DFT results

Task: estimate the r2SCAN+rVV10 result for Si(111) with a full top-site H termination (one H per top Si atom) after adsorbing 3.5 H per nm² (surface area of 1.15 nm² per cell) (remark: a rebuilt layer, which a real surface needn't reach; from a provisional projection).
Answer: average H–Si ICOHP of added H bonded to 1 Si -6.05 eV and mean BO(H–Si) by ICOBI, added H bonded to 1 Si 0.91